Simulation summary

B2GP-PLYP-D3(BJ)//ωB97X-D3(BJ) run on gaseous BF(NH2)2, name: diaminofluoroborane finished: vertical ionisation energy (VIE) = 9.77 eV
B2GP-PLYP-D3(BJ)//ωB97X-D3(BJ) run on gaseous SiF2Br2, name: dibromodifluorosilane finished: vertical ionisation energy (VIE) = 11.29 eV, adiabatic IP = 10.90 eV
r²SCAN-D4//ωB97X-D3(BJ) run on gaseous LaCl2(SMe), name: dichloro(methanethiolato)lanthanum (remark: not checked against measurements) finished: vertical ionisation energy (VIE) = 9.00 eV, adiabatic ionization energy (AIE) including structural rearrangement of the cation = 8.17 eV, EA_v = 1.24 eV, AEA = 1.33 eV, vertical electron detachment energy of the anion = 1.40 eV
CCSD(T)//ωB97X-D3(BJ) run on gaseous AlMe2(iBu), name: isobutyldimethylaluminium finished: vertical ionisation energy (VIE) = 9.23 eV, adiabatic IP = 8.31 eV
PBE0-D3(BJ)//ωB97X-D3(BJ) run on gaseous MoI3, name: molybdenum triiodide (remark: not checked against measurements) finished: vertical ionisation energy (VIE) = 8.21 eV, adiabatic IP = 8.22 eV, AEA = 2.94 eV
CCSD(T)//ωB97X-D3(BJ) run on gaseous CFI3, name: fluorotriiodomethane finished: vertical ionisation energy (VIE) = 9.23 eV
r²SCAN-D4//ωB97X-D3(BJ) run on gaseous SnMe3(acac), name: (acetylacetonato)trimethyltin (remark: not checked against measurements) finished: vertical ionisation energy (VIE) = 8.01 eV, adiabatic IP = 7.23 eV, AEA = 0.38 eV, vertical electron detachment energy of the anion = 0.70 eV
B2GP-PLYP-D3(BJ)//ωB97X-D3(BJ) run on gaseous OsO3F2, name: difluorotrioxoosmium (remark: not checked against measurements; the double hybrid and the other functionals disagree) finished: vertical ionisation energy (VIE) = 15.09 eV
PBE0-D3(BJ)//ωB97X-D3(BJ) run on gaseous Ga(OEt), name: ethoxogallium (remark: not checked against measurements) finished: vertical ionisation energy (VIE) = 9.00 eV, adiabatic IP = 8.70 eV
r²SCAN-D4//ωB97X-D3(BJ) run on gaseous Cu(NMe2), name: (dimethylamido)copper (remark: not checked against measurements) finished: vertical ionisation energy (VIE) = 6.98 eV, EA_v = 0.92 eV, AEA = 0.98 eV, vertical electron detachment energy of the anion = 1.14 eV
CCSD(T)//ωB97X-D3(BJ) run on gaseous MgF, name: magnesium monofluoride (remark: not checked against measurements) finished: vertical ionisation energy (VIE) = 7.86 eV, adiabatic IP = 7.80 eV, EA_v = 1.35 eV, AEA = 1.37 eV, vertical electron detachment energy of the anion = 1.43 eV
ωB97M-V//ωB97X-D3(BJ) run on gaseous In(NEtMe)3, name: tris(ethylmethylamido)indium (remark: not checked against measurements) finished: vertical ionisation energy (VIE) = 7.32 eV, adiabatic IP = 6.77 eV, AEA = 0.84 eV, vertical electron detachment energy of the anion = 1.75 eV
B2GP-PLYP-D3(BJ)//ωB97X-D3(BJ) run on gaseous InCl2(NMe3), name: dichloro(trimethylamine)indium (remark: not checked against measurements) finished: vertical ionisation energy (VIE) = 7.71 eV, adiabatic IP = 6.68 eV, EA_v = 1.76 eV, AEA = 2.63 eV, vertical electron detachment energy of the anion = 3.37 eV
CCSD(T)//ωB97X-D3(BJ) run on gaseous AlMe2(NHMe), name: dimethyl(methylamido)aluminium finished: vertical ionisation energy (VIE) = 8.85 eV
PBE0-D3(BJ)//ωB97X-D3(BJ) run on gaseous HNEtMe, name: ethylmethylamine finished: vertical ionisation energy (VIE) = 8.63 eV, adiabatic IP = 7.89 eV
B2GP-PLYP-D3(BJ)//ωB97X-D3(BJ) run on gaseous SFBr, name: bromofluorosulfur (remark: not checked against measurements) finished: vertical ionisation energy (VIE) = 9.56 eV, EA_v = 0.26 eV, AEA = 1.98 eV, vertical electron detachment energy of the anion = 3.61 eV